Computed values

We ran r2SCAN+rVV10 on one H2O molecule in Al2SiO5 (amorphous) (at one cell's bottleneck, centred 1.8 Å from the nearest atom of the undisturbed glass, closest contact H to O 1.56 Å) (remark: a learned potential made the glass; bonds of the glass change; for the intact gas, which may also react with the glass) and found that its length of the diffusive jump over the energy barrier is 1.2 Å, its maximum net displacement of a glass atom in the jump over the barrier is 1.1 Å, its diffusion barrier of that individual hop from its less stable site, with coarser settings is 0.19 eV and its hopping barrier for that one jump from its deeper minimum, using coarser settings is 1.39 eV.
When one Kr atom in hydrogenated amorphous silicon carbide (a-SiC:H, 42 at.% H, Si40C44H60 cell) (at one cell's bottleneck, centred 1.64 Å from the nearest atom of the undisturbed glass, closest contact Kr to H 2.08 Å) is calculated with r2SCAN+rVV10 (remark: the glass is a bond-switching model), the length of the diffusive jump over the energy barrier is 4.9 Å, the maximum net displacement of a glass atom in the jump over the barrier is 0.7 Å, the diffusion barrier of that individual hop from its less stable site, with coarser settings is 0.67 eV and the hopping barrier for that one jump from its deeper minimum, using coarser settings is 1.22 eV.
We ran r2SCAN+rVV10 on one triplet O2 molecule in amorphous silicon oxycarbide with 9% C and no H (modelled as Si42C10O64) (at one cell's bottleneck, in a ring of 7 Si and 7 O atoms, centred 2.36 Å from the nearest atom of the undisturbed glass, closest contact O to O 2.48 Å) (remark: the glass is a bond-switching model; the search can miss sites where the gas takes an electron or reacts) and found that its length of the diffusive jump over the energy barrier is 7.2 Å, its maximum net displacement of a glass atom in the jump over the barrier is 0.1 Å, its diffusion barrier of that individual hop from its less stable site, with coarser settings is 0.61 eV and its hopping barrier for that one jump from its deeper minimum, using coarser settings is 0.74 eV.
We ran r2SCAN+rVV10 on one He atom in normal-density amorphous SiO2 generated by bond switching (at one cell's bottleneck, in a ring of 7 Si and 7 O atoms, centred 2.42 Å from the nearest atom of the undisturbed glass, closest contact He to O 2.46 Å) (remark: the glass is a bond-switching model) and found that its length of the diffusive jump over the energy barrier is 3.8 Å, its maximum net displacement of a glass atom in the jump over the barrier is 0.1 Å, its diffusion barrier of that individual hop from its less stable site, with coarser settings is 0.06 eV and its hopping barrier for that one jump from its deeper minimum, using coarser settings is 0.07 eV.
We ran r2SCAN+rVV10 on one H2O molecule in a-C:H network whose H atomic fraction is 36% (represented by C96H54) (at one cell's bottleneck, in a ring of 26 C atoms, centred 1.39 Å from the nearest atom of the undisturbed glass, closest contact H to H 1.83 Å) (remark: the glass is a bond-switching model; for the intact gas, which may also react with the glass) and found that its length of the diffusive jump over the energy barrier is 7.2 Å, its maximum net displacement of a glass atom in the jump over the barrier is 0.2 Å, its diffusion barrier of that individual hop from its less stable site, with coarser settings is 1.86 eV and its hopping barrier for that one jump from its deeper minimum, using coarser settings is 1.94 eV.
When one Kr atom in HfSiO4 (amorphous) (at one cell's bottleneck, in a ring of 3 Hf, 4 Si and 7 O atoms, centred 1.6 Å from the nearest atom of the undisturbed glass, closest contact Kr to O 2.69 Å) is calculated with r2SCAN+rVV10 (remark: a learned potential made the glass), the length of the diffusive jump over the energy barrier is 4.6 Å, the maximum net displacement of a glass atom in the jump over the barrier is 0.6 Å, the diffusion barrier of that individual hop from its less stable site, with coarser settings is 1.76 eV and the hopping barrier for that one jump from its deeper minimum, using coarser settings is 2.54 eV.
When one He atom in amorphous Si3N4 (at one cell's bottleneck, in a ring of 4 Si and 4 N atoms, centred 1.62 Å from the nearest atom of the undisturbed glass, closest contact He to Si 1.78 Å) is calculated with r2SCAN+rVV10 (remark: a learned potential made the glass), the length of the diffusive jump over the energy barrier is 3.3 Å, the maximum net displacement of a glass atom in the jump over the barrier is 0.1 Å, the diffusion barrier of that individual hop from its less stable site, with coarser settings is 0.96 eV and the hopping barrier for that one jump from its deeper minimum, using coarser settings is 1.54 eV.
When one HF molecule in organosilicate glass (SiCOH) with one methyl group to each Si (modelled as Si22C22O33H66) (at one cell's bottleneck, centred 1.89 Å from the nearest atom of the undisturbed glass, closest contact H to H 2.02 Å) is calculated with r2SCAN+rVV10 (remark: the glass is a bond-switching model; a lower path may be missing; the top is approximate, as no saddle converged), the length of the diffusive jump over the energy barrier is 2.7 Å, the maximum net displacement of a glass atom in the jump over the barrier is 1.8 Å, the diffusion barrier of that individual hop from its less stable site, with coarser settings is 0.24 eV and the hopping barrier for that one jump from its deeper minimum, using coarser settings is 0.37 eV.
When one H2O molecule in amorphous hydrogenated silicon carbonitride (a-SiCN:H) containing 39 at.% hydrogen (Si36N22C28H54 model) (at one cell's bottleneck, centred 1.94 Å from the nearest atom of the undisturbed glass, closest contact H to H 1.90 Å) is calculated with r2SCAN+rVV10 (remark: the glass is a bond-switching model; for the intact gas, which may also react with the glass), the length of the diffusive jump over the energy barrier is 4.2 Å, the maximum net displacement of a glass atom in the jump over the barrier is 0.4 Å, the diffusion barrier of that individual hop from its less stable site, with coarser settings is 0.23 eV and the hopping barrier for that one jump from its deeper minimum, using coarser settings is 0.45 eV.
We ran r2SCAN+rVV10 on one H2 molecule in TiSi2O6 (amorphous) (at one cell's bottleneck, in a ring of 1 Ti, 7 Si and 8 O atoms, centred 1.78 Å from the nearest atom of the undisturbed glass, closest contact H to O 2.24 Å) (remark: a learned potential made the glass) and found that its length of the diffusive jump over the energy barrier is 6.1 Å, its maximum net displacement of a glass atom in the jump over the barrier is 0.6 Å, its diffusion barrier of that individual hop from its less stable site, with coarser settings is 0.40 eV and its hopping barrier for that one jump from its deeper minimum, using coarser settings is 0.48 eV.
We ran r2SCAN+rVV10 on one NH3 molecule in hydrogenated amorphous silicon carbonitride (SiCN:H) with 21% H (modelled as Si46N32C26H28) (at one cell's bottleneck, in a ring of 7 Si, 5 C and 2 N atoms, centred 1.05 Å from the nearest atom of the undisturbed glass, closest contact H to H 1.61 Å) (remark: the glass is a bond-switching model; for the intact gas, which may also react with the glass; one of the path's saddles is unconfirmed, so the barrier may be too low; a lower path may be missing) and found that its length of the diffusive jump over the energy barrier is 2.5 Å, its maximum net displacement of a glass atom in the jump over the barrier is 2.5 Å, its diffusion barrier of that individual hop from its less stable site, with coarser settings is 0.58 eV and its hopping barrier for that one jump from its deeper minimum, using coarser settings is 1.51 eV.
We ran r2SCAN+rVV10 on one Xe atom in threefold-coordinated (sp²) amorphous BN (at one cell's bottleneck, in a ring of 8 B and 8 N atoms, centred 2.3 Å from the nearest atom of the undisturbed glass, closest contact Xe to B 2.69 Å) (remark: the glass is a bond-switching model) and found that its length of the diffusive jump over the energy barrier is 5.1 Å, its maximum net displacement of a glass atom in the jump over the barrier is 0.6 Å, its diffusion barrier of that individual hop from its less stable site, with coarser settings is 1.17 eV and its hopping barrier for that one jump from its deeper minimum, using coarser settings is 1.87 eV.
We ran r2SCAN+rVV10 on one HCl molecule in porous OSG (SiCOH) with CH3/Si = 2/3 (Si27C18O45H54 cell) (at one cell's bottleneck, centred 2.63 Å from the nearest atom of the undisturbed glass, closest contact H to O 2.56 Å) (remark: the glass is a bond-switching model; a lower path may be missing) and found that its length of the diffusive jump over the energy barrier is 1.5 Å, its maximum net displacement of a glass atom in the jump over the barrier is 0.7 Å, its diffusion barrier of that individual hop from its less stable site, with coarser settings is 0.15 eV and its hopping barrier for that one jump from its deeper minimum, using coarser settings is 0.16 eV.
When one He atom in amorphous HfAl2O5 (at one cell's bottleneck, in a ring of 2 Al, 2 Hf and 4 O atoms, centred 1.59 Å from the nearest atom of the undisturbed glass, closest contact He to O 1.99 Å) is calculated with r2SCAN+rVV10 (remark: a learned potential made the glass), the length of the diffusive jump over the energy barrier is 4.9 Å, the maximum net displacement of a glass atom in the jump over the barrier is 0.1 Å, the diffusion barrier of that individual hop from its less stable site, with coarser settings is 1.07 eV and the hopping barrier for that one jump from its deeper minimum, using coarser settings is 1.40 eV.
We ran r2SCAN+rVV10 on one H2O molecule in Si4O5N2 (amorphous) (at one cell's bottleneck, in a ring of 8 Si, 4 N and 4 O atoms, centred 1.59 Å from the nearest atom of the undisturbed glass, closest contact H to O 1.38 Å) (remark: a learned potential made the glass; for the intact gas, which may also react with the glass) and found that its length of the diffusive jump over the energy barrier is 4.1 Å, its maximum net displacement of a glass atom in the jump over the barrier is 0.2 Å, its diffusion barrier of that individual hop from its less stable site, with coarser settings is 1.15 eV and its hopping barrier for that one jump from its deeper minimum, using coarser settings is 1.42 eV.
When one Kr atom in amorphous Si44N62H26 (a model of SiN:H at 20 at.% H concentration) (at one cell's bottleneck, in a ring of 7 Si and 7 N atoms, centred 1.42 Å from the nearest atom of the undisturbed glass, closest contact Kr to H 2.19 Å) is calculated with r2SCAN+rVV10 (remark: the glass is a bond-switching model; bonds of the glass change), the length of the diffusive jump over the energy barrier is 3.9 Å, the maximum net displacement of a glass atom in the jump over the barrier is 2.9 Å, the diffusion barrier of that individual hop from its less stable site, with coarser settings is 0.30 eV and the hopping barrier for that one jump from its deeper minimum, using coarser settings is 3.91 eV.
We ran r2SCAN+rVV10 on one H2O molecule in Ta2O5 (amorphous) (at one cell's bottleneck, in a ring of 7 Ta and 7 O atoms, centred 1.98 Å from the nearest atom of the undisturbed glass, closest contact H to O 1.80 Å) (remark: a learned potential made the glass; bonds of the glass change; for the intact gas, which may also react with the glass; one of the path's saddles is unconfirmed, so the barrier may be too low; a lower path may be missing) and found that its length of the diffusive jump over the energy barrier is 1.7 Å, its maximum net displacement of a glass atom in the jump over the barrier is 1.5 Å, its diffusion barrier of that individual hop from its less stable site, with coarser settings is 0.43 eV and its hopping barrier for that one jump from its deeper minimum, using coarser settings is 1.31 eV.
We ran r2SCAN+rVV10 on one H2O molecule in amorphous SiBCN containing 8 atomic percent hydrogen (modeled as Si28B24N54C8H10) (at one cell's bottleneck, in a ring of 3 Si, 4 B, 1 C and 6 N atoms, centred 1.63 Å from the nearest atom of the undisturbed glass, closest contact H to N 1.64 Å) (remark: the glass is a bond-switching model; for the intact gas, which may also react with the glass) and found that its length of the diffusive jump over the energy barrier is 4.0 Å, its maximum net displacement of a glass atom in the jump over the barrier is 0.7 Å, its diffusion barrier of that individual hop from its less stable site, with coarser settings is 0.89 eV and its hopping barrier for that one jump from its deeper minimum, using coarser settings is 1.38 eV.
We ran r2SCAN+rVV10 on one Ne atom in methyl-terminated OSG (SiCOH) with Me/Si ≈ 0.33 (Si30C10O55H30 cell) (at one cell's bottleneck, centred 2.05 Å from the nearest atom of the undisturbed glass, closest contact Ne to H 2.22 Å) (remark: the glass is a bond-switching model) and found that its length of the diffusive jump over the energy barrier is 4.8 Å, its maximum net displacement of a glass atom in the jump over the barrier is 0.1 Å, its diffusion barrier of that individual hop from its less stable site, with coarser settings is 0.09 eV and its hopping barrier for that one jump from its deeper minimum, using coarser settings is 0.10 eV.
When one Xe atom in fluorosilicate glass (SiOF) with 7% F (modelled as Si36F8O68) (at one cell's bottleneck, in a ring of 11 Si and 11 O atoms, centred 1.55 Å from the nearest atom of the undisturbed glass, closest contact Xe to F 2.80 Å) is calculated with r2SCAN+rVV10 (remark: the glass is a bond-switching model), the length of the diffusive jump over the energy barrier is 2.6 Å, the maximum net displacement of a glass atom in the jump over the barrier is 1.7 Å, the diffusion barrier of that individual hop from its less stable site, with coarser settings is 0.31 eV and the hopping barrier for that one jump from its deeper minimum, using coarser settings is 0.53 eV.
We ran r2SCAN+rVV10 on one N2 molecule in amorphous ZrO2 (at one cell's bottleneck, centred 1.51 Å from the nearest atom of the undisturbed glass, closest contact N to O 2.03 Å) (remark: a learned potential made the glass; for the intact gas, which may also react with the glass; one of the path's saddles is unconfirmed, so the barrier may be too low; a lower path may be missing) and found that its length of the diffusive jump over the energy barrier is 0.9 Å, its maximum net displacement of a glass atom in the jump over the barrier is 0.4 Å, its diffusion barrier of that individual hop from its less stable site, with coarser settings is 0.20 eV and its hopping barrier for that one jump from its deeper minimum, using coarser settings is 0.74 eV.
We ran r2SCAN+rVV10 on one Ar atom in organosilicate glass (SiCOH) with 25% of its bridges as Si-CH2-Si (Si32C16O48H32 model) (at one cell's bottleneck, in a ring of 8 Si, 2 C and 6 O atoms, centred 1.72 Å from the nearest atom of the undisturbed glass, closest contact Ar to H 2.66 Å) (remark: the glass is a bond-switching model) and found that its length of the diffusive jump over the energy barrier is 7.6 Å, its maximum net displacement of a glass atom in the jump over the barrier is 0.1 Å, its diffusion barrier of that individual hop from its less stable site, with coarser settings is 0.74 eV and its hopping barrier for that one jump from its deeper minimum, using coarser settings is 0.87 eV.
When one Ne atom in Al2O3 (amorphous) (at one cell's bottleneck, in a ring of 5 Al and 5 O atoms, centred 1.82 Å from the nearest atom of the undisturbed glass, closest contact Ne to Al 2.01 Å) is calculated with r2SCAN+rVV10 (remark: a learned potential made the glass), the length of the diffusive jump over the energy barrier is 3.7 Å, the maximum net displacement of a glass atom in the jump over the barrier is 0.5 Å, the diffusion barrier of that individual hop from its less stable site, with coarser settings is 0.69 eV and the hopping barrier for that one jump from its deeper minimum, using coarser settings is 2.51 eV.
We ran r2SCAN+rVV10 on one He atom in amorphous SiO2 with one OH group to six Si (modelled as Si36O75H6) (at one cell's bottleneck, in a ring of 7 Si and 7 O atoms, centred 2.19 Å from the nearest atom of the undisturbed glass, closest contact He to O 2.42 Å) (remark: the glass is a bond-switching model) and found that its length of the diffusive jump over the energy barrier is 4.4 Å, its maximum net displacement of a glass atom in the jump over the barrier is 0.1 Å, its diffusion barrier of that individual hop from its less stable site, with coarser settings is 0.09 eV and its hopping barrier for that one jump from its deeper minimum, using coarser settings is 0.20 eV.